Computed values

With DFT (r2SCAN), we obtain for HgPdLa [P-62m] a calculated E_gap with SO coupling of 0.00 eV.
With r2SCAN+rVV10, we obtain for La6SbAs3Se2 [C2/m] a shear modulus of elasticity of 40.8 GPa, an elastic modulus (E) of 103 GPa, a Poisson's coefficient ν of 0.26, a D_calc of 6.20 g/cm³, a modulus of hydrostatic compression of 70.2 GPa and an AU of 1.3.
Calculations on Pd2IrPa [P4/mmm] with DFT (r2SCAN) yield a cell volume per atom of 17.2 Å³ per atom.
Calculations on Ru3CuO12 [R3c] with r2SCAN+U yield a main component Vzz of the EFG tensor at Cu of -0.104 ×10²¹ V/m², an electric field gradient asymmetry η at the copper nucleus of 0.00, a magnitude of the Cu quadrupole coupling constant of 0.554 MHz, a maximum copper nuclear quadrupole resonance (NQR) frequency of 0.277 MHz, a main component Vzz of the EFG tensor at Ru of 6.80 ×10²¹ V/m² and an electric field gradient asymmetry η at the ruthenium nucleus of 0.33.